SmTaO4 [C2/c, #15]; r2SCAN; density: 8.49 g/cm^3; decomposition energy (negative if stable): 5 meV per atom [experiment: density = 8.55 g/cm³ (X-ray diffraction)]